Compound	Space group	System	Functional	Remark	Result
Hg₄Si₃GeS₄	Cm	-	HSE06	-	calculated energy gap 0.00 eV
Ga₂GeBi	I-42d	-	HSE06	-	calculated energy gap 0.00 eV
RuRh₂Pt₆	C2/m	(001) face, thickness t = 7.8 Å	HSE06	-	calculated energy gap 0.00 eV
β-TeI	C2/m	sheet, 1 layer	rVV10	-	conduction-band effective mass 0.34 mₑ
AsPTe₃	C2/m	-	rVV10	-	atomic volume 28.5 Å³/atom
Hf₂NbAg	P4/mmm	neutral Hf-site vacancy, 32-atom supercell, referenced to the pure elements	HSE06	doubtful: it includes the strain energy of another functional's geometry	energy of formation 2.51 eV
Hf₃Ti₂Se₉Te	P3m1	neutral Se-site vacancy (site 1 of 9), supercell size: 45 atoms	r²SCAN+D3(BJ)	-	average outward relaxation of the first-neighbor shell around the defect 0.301 Å; largest atomic shift in the host crystal 0.324 Å
LaGa₃Al	I4mm	-	PBEsol	without LO-TO splitting	top zone-centre optical mode 331 cm^-1